Computed values

Nb3S4Se4Ti [P3m1, No. 156] by HSE06+D3(BJ) -> formation enthalpy -1.18 eV/atom